We ran r2SCAN+rVV10 on CoCp2 adsorbed on Si(100)-(2×1), with one OH and one H on each dimer, and every OH on the same side of the row (molecularly adsorbed at 0.85 per nm²) (remark: the gap nearly closes, so it's sensitive to the cell and method) and found that its shortest nonbonded C···H distance between adsorbate C and surface H is 2.48 Å, its largest change in d(Co–C) from the free to the adsorbed molecule is -0.031 Å and its largest change in C-C bond length on adsorption is -0.012 Å.
We ran r2SCAN+rVV10 on B(NMe2)3 adsorbed on hydroxylated α-Al2O3(0001), with 15.3 bridging OH per nm² (molecularly adsorbed at 0.73 per nm²) and found that its shortest nonbonded C···H distance between adsorbate C and surface H is 2.44 Å.
We ran r2SCAN+rVV10 on propene adsorbed on α-cristobalite SiO2(101) with 4.9 single silanols per nm² (molecularly adsorbed at 0.61 per nm²) and found that its shortest nonbonded C···H distance between adsorbate C and surface H is 2.18 Å.